compound & symmetry & case & method & remark & result \\
\hline
In₄Al₃As₆Sb & R3m, rhombohedral & - & HSE06 & - & calculated Eg (direct) 0.840 eV \\
Lu₂ZnNi₂ & Immm, orthorhombic & - & MACE-MPA-0 (machine-learned potential) & - & ΔEf -0.52 eV/atom \\
Sn₇C & Pm, monoclinic & - & HSE06 & doubtful: it includes the strain energy of another functional's geometry & ΔEf 0.44 eV/atom \\
Al7As4Sb3 & R3 & +0.8% uniaxial strain along [0001] & r²SCAN & - & CBM effective mass 0.33 m0 \\